DFT results

Compound; Space group; Theory; Cell volume per atom [A^3/atom]
Be2SnSiSb2As2; P1; PBEsol; 23.0
ZrRu3C; R-3m; PBEsol; 13.3
RbCrSe2; R3m; LDA; 23.2
Sc4SnSe2S; Imma; r2SCAN; 21.1
Sr2RhH5; I4mm; PBEsol; 13.4
MnRh3Ga2; P-3m1; SevenNet-0 (machine-learned potential); 14.1
Ca3EuGe2As4; Cm; MACE-MPA-0 (machine-learned potential); 25.0
Mg3Zr4; P6_3/m; r2SCAN; 22.7
Ca2SCl2; P-3m1; HSE06+D3; 26.2
ordered Sn0.5Ge0.5Se; P2_1/c; r²SCAN+rVV10; 25.5
NbPdGe; Pnma; PET-OMat-S (machine-learned potential); 16.2
LiCu3; R-3m; r2SCAN; 11.5